First-principles data

an O vacancy with added 2 H near the interface of amorphous HfO2 on amorphous InGa3Zn2O8, 6.3 Å into the amorphous InGa3Zn2O8 from interface 1 by hybrid DFT (HSE06) (remark: one site in one model; shallow levels aren't counted; the passivant doesn't stay bonded at the defect; a nearby site is lower; a lower state of another sort isn't counted; the defect moves or rebonds away from this site; includes a wider rearrangement of the stack) → stable defect charge at EF − EV = 0, with EV that of a-InGa3Zn2O8 4 e, stable defect charge for the Fermi level at the bottom of the conduction band of amorphous InGa3Zn2O8 2 e
an O vacancy with added H near the interface of amorphous Al2O3 on amorphous InGa3Zn2O8, 1.2 Å into the amorphous Al2O3 from interface 1 by TASK (remark: one site in one model; shallow levels aren't counted; the passivant doesn't stay bonded at the defect; includes a wider rearrangement of the stack; its depth differs with its charge) → stable defect charge at EF − EV = 0, with EV that of a-InGa3Zn2O8 3 e, stable defect charge for the Fermi level at the bottom of the conduction band of amorphous InGa3Zn2O8 1 e